According to r2SCAN+rVV10, diamond(100)-(2×1), with one H on each dimer atom, after replacing 1.0 H per nm² by F (simulation cell with a 1.01 nm² cross-section parallel to the surface) (remark: from a provisional projection) has a baseline mean ICOHP per surviving C–C back bond, prior to modification, surface C that goes on to bond 1 added F of -10.07 eV and a post-modification mean ICOHP of surviving C-C back bonds at surface C bonded to 1 added F of -10.38 eV.
According to r2SCAN+rVV10, F-substituted H/4H-SiC(000-1) (one H atop each outermost C, 9.2 H per nm² replaced) (simulation cell with a 0.98 nm² cross-section parallel to the surface) (remark: a rebuilt layer, which a real surface needn't reach; from a provisional projection; on the hexagonally stacked one of this polytype's two terraces; this coverage is unstable against its neighbours, or a lower structure was missed) has a pre-modification mean ICOHP of the back bonds to C that survive, at surface Si that becomes bonded to 1 added F of -7.27 eV and a post-modification mean ICOHP of surviving back bonds to C at surface Si bonded to 1 added F of -7.28 eV.